First-principles data

Q: What does DFT (r2SCAN) give for a (001) surface slab of manganese ditelluride (approximately 8 Å thick, with Sn on the outermost Mn sites)?
A: The electronic density of states near the Fermi level (within about 0.2 eV) is 0.412 states/eV per atom, the spin polarization ratio near the Fermi energy is 22.95 % and the highest spin moment of any atom is 3.505 μ_B.